Simulation summary

When triclinic TaNb3N4O4 (P1, #1) is calculated with r2SCAN, the mean nearest-neighbour (NN) distance of niobium for a coordination number of 7 is 2.097 Å.